First-principles data

When a full inhibitor layer of (diethylamino)trimethylsilane (bound by SiMe3(NEt2) + H* → SiC3H9* + C4H11N) on amorphous Al2O3 surface bearing 7.2 OH groups per nm² (1.11 nm² cell, 2.7 molecules per nm²) is calculated with HSE06-D3(BJ)//r²SCAN+rVV10 (remark: r2SCAN+rVV10 missed its lab check on layers' densities and losses; one patch of a glass that a learned potential made; the slab has a lower form; this layer may not form), the mean reaction energy per molecule is -1.19 eV and the reaction energy of putting back the most weakly held molecule is -1.09 eV.
We ran r²SCAN on vacancy-mediated Na diffusion in titanium nitride (Fm-3m) (on Ti's site, paired with a vacancy of Ti) and found that its Bader charge of Na (in the lowest state) is 0.81 e, its magnetic moment of Na (in the lowest state) is 0.0 μB, its relaxation volume (in the lowest state) is -1.1 Å³ and its shortest Na-N distance (in the lowest state) is 2.20 Å.
We ran optB88-vdW//rev-vdW-DF2 on an adlayer of SiCl on Ni-terminated δ-Ni2Si(100) (axes b < a < c) (1.05 nm² cell) (remark: not checked against measurements; the surface itself rearranges; at best metastable in rev-vdW-DF2) and found that its mean formation energy per adsorbate (12.4 per nm², against SiH4(g), HCl(g) and H2(g)) is -0.95 eV.
When the aqueous cleavage of the B-O bond of B(OH)2-OSi(OH)3 (a cluster model of borosilicate glass) by F⁻ (3 further explicit waters, etchant at 1 mol/L, associative path) is calculated with DLPNO-CCSD(T)/CBS//B3LYP-D4 plus ωB97M-V/SMD solvation (remark: this method missed its lab check), the Gibbs energy of the reactant complex relative to the separated reactants (25 °C) is 13.0 kJ/mol, the Gibbs energy of the first transition state relative to the separated reactants (B-F forms, 25 °C) is 36.0 kJ/mol, the Gibbs energy of the intermediate relative to the separated reactants (adduct, 25 °C) is 0.4 kJ/mol, the Gibbs energy of the second transition state relative to the separated reactants (B-O breaks, 25 °C) is 68.4 kJ/mol and the Gibbs energy of the product complex relative to the separated reactants (25 °C) is 10.8 kJ/mol.
When an O atom (bonded to 1 In, 1 Ga and 1 Zn; 3.27 Å from the defect) at an O vacancy holding two H (charge +2; as one H on metal and a hydroxyl; the missing O was bonded to 1 In, 1 Ga and 1 Zn; nearest metals Ga at 2.1 Å, Zn at 2.5 Å, In at 2.7 Å, Zn at 3.3 Å and Ga at 3.5 Å) in a-In–Ga–Zn–O with cation ratio In:Ga:Zn = 1:3:6 is calculated with HSE06 on r²SCAN geometries (remark: such values missed their lab check; a learned potential made the glass), the quadrupole coupling C_Q of ¹⁷O is 5.29 MHz.
We ran r²SCAN-D4//ωB97X-D3(BJ) on the gas-phase dissociative ionization e⁻ + SnH3(SMe) → SnH3 + SMe⁺ + 2 e⁻ (remark: not checked against measurements) and found that its thermochemical threshold energy at 0 K is 11.84 eV.
We ran r²SCAN+rVV10 on a reconstructed, initially clean β-Ga2O3(010) surface with 20.4 adsorbed H atoms per nm² (1.37 nm² cell) (remark: a rebuilt layer, which a real surface needn't reach; from a provisional projection) and found that its mean ICOHP of the intact back bonds to O before the modification (surface Ga bonded to 1 H of the added atoms) is -4.76 eV and its mean ICOHP of the intact back bonds to O after the modification (surface Ga bonded to 1 H of the added atoms) is -5.13 eV.
We ran r²SCAN ΔSCF on r²SCAN+rVV10 geometries on a surface Ni atom (bonded to 4 Si, and to C of the adsorbate; 0.3 Å above the adsorbate-free surface's top heavy atom) beside reacted Cr(CO)6 (split into C5CrO5 (on Ni and Si) and CO (on Ni)) on bare NiSi (010) substrate (Pnma axes, b < a, c) (coverage 0.89 per nm²) (remark: its lab check passed, but had no case like this; the thin slab distorts; the surface is metastable, as it has a lower form; other products may be lower) and found that its core-level Ni 2p3/2 binding-energy shift (relative to the substrate's own line) is -0.42 eV, its initial-state part of the Ni 2p3/2 shift (relative to the substrate's own line) is -0.38 eV and its final-state (screening) part of the Ni 2p3/2 shift (relative to the substrate's own line) is -0.04 eV.
We ran GGA-PBEsol on monoclinic (P21/c) HfO2 with Si on 12.5% of the cation sites (stress-free, one quasi-random Hf28Si4O64 cell) (remark: the monoclinic phase is strongly distorted) and found that its mean static permittivity (at fixed strain) is 19.2, its lowest principal static permittivity (at fixed strain) is 15.7, its middle principal static permittivity (at fixed strain) is 19.8 and its highest principal static permittivity (at fixed strain) is 22.0.
We ran HSE06 on r²SCAN geometries on a Ga atom (bonded to 4 O; 3.73 Å from the defect) at an O vacancy holding two H (charge +2; as one H on metal and a hydroxyl; the missing O was bonded to 2 In and 2 Ga; nearest metals Ga at 1.8 Å, In at 2.0 Å, Ga at 2.4 Å, In at 2.6 Å and In at 3.7 Å) in a-InGaZnO4 obtained at a quenching rate of 270 K ps⁻¹ (remark: such values missed their lab check; a learned potential made the glass) and found that its quadrupole coupling C_Q of ⁷¹Ga is 18.3 MHz.
When a free-standing (101) film of 5 cation layers cut from tetragonal (P42/nmc) Hf0.5Zr0.5O2 (indexed on a 3.6 × 3.6 × 5.2 Å cell, Hf and Zr in alternate planes, with 1 × (O replaced by 2 F) on each face per 45 Å² cell) is calculated with r²SCAN on r²SCAN+rVV10 geometries (remark: not checked against measurements), the surface energy (mean of both faces, relative to the crystal and free HF and H2O at 0 K) is 0.35 J/m², the energy relative to the bulk monoclinic (P21/c) phase and free HF and H2O at 0 K is 212.8 meV per cation, the energy of the crystal that it was cut from relative to the bulk monoclinic (P21/c) phase is 114.1 meV per cation, the energy change from the bare film (per O replaced by 2 F, taking up HF and giving off H2O, negative if favorable) is -2.604 eV and the magnitude of the difference between its faces' vacuum levels is 0.03 eV.
When the etch step *AuF2 + *F → AuF3(g) (the Au is an adatom, and takes F from the terrace) on F-covered Au(111) (7.7 F atoms per nm² on the terrace) (1.16 nm² cell) is calculated with r²SCAN+rVV10, the zero-point correction to the reaction energy (to the separated products) is -0.01 eV.